Pt2RhCo (P4mm, no. 99) was studied in r2SCAN + spin-orbit coupling, where its magnetic anisotropy constant equals 3.20 MJ/m³, its magnetic anisotropy energy equals 1.1 meV per magnetic atom, its magnetic anisotropy field equals 9.9 T, its magnetic hardness parameter equals 2.47, its bound on the energy product equals 131 kJ/m³ and its spin magnetisation equals 0.81 T.

VAsTe (Immm, no. 71) was studied in r²SCAN, where its resistivity times mean free path along worst axis equals 69.4 ×10⁻¹⁶ Ω m².

CsCl-type ZnZr was studied in r²SCAN, where its interband ε2 (0.5 eV) equals 57, its interband ε2 (0.75 eV) equals 41, its interband ε2 (1 eV) equals 29, its interband ε2 (1.25 eV) equals 23, its interband ε2 (1.5 eV) equals 20 and its interband ε2 (2 eV) equals 30.

Within r²SCAN, Ni4CoSc5 (P4/mmm, no. 123) is found to have a mean Bader basin volume (Sc) of 10.8 Å³, a mean Bader basin volume (Co) of 20.3 Å³ and a mean Bader basin volume (Ni) of 20.4 Å³.

AuPd5V2 (Pbam, no. 55) was studied in r²SCAN, where its states at Fermi level with spin-orbit coupling equals 0.66 per eV per atom.

Within HSE06, ZnCuSr2O2Se2 (P3m1, no. 156) is found to have a calculated least direct gap of 1.36 eV.

TaNbMnFe (F-43m) was studied in r²SCAN, where its states at the Fermi level per eV per atom of its element (Ta 5d) equals 0.42, its states at the Fermi level per eV per atom of its element (Nb 4d) equals 0.49, its states at the Fermi level per eV per atom of its element (Mn 3d) equals 0.46 and its states at the Fermi level per eV per atom of its element (Fe 3d) equals 0.51.

Within r²SCAN, RhSb2O6 (P42/mnm) is found to have a mean Bader charge (Rh) of 1.39 e, a mean Bader charge (Sb) of 2.83 e and a mean Bader charge (O) of -1.17 e.

Within HSE06, Cs3VBr6 (R-3c) is found to have a calculated band gap of 2.86 eV.

Sn2Ir2RhMgY3 (Amm2, no. 38) was studied in r²SCAN, where its volume equals 21.0 Å³/atom.

sodium tetrafluoroferrate (NaFeF4) (P21/c, no. 14) was studied in r2SCAN+U (remark: elastically unstable), where its elastic constant (C44) equals 28.1 GPa, its elastic constant (C55) equals 20.4 GPa, its elastic constant (C66) equals -2.4 GPa, its elastic constant (C15) equals 10.3 GPa, its elastic constant (C25) equals 11.6 GPa and its elastic constant (C35) equals -4.5 GPa.

Within r²SCAN, Mo4W2V5 (C2/m, no. 12) is found to have a resistivity times mean free path along worst axis of 10.3 ×10⁻¹⁶ Ω m².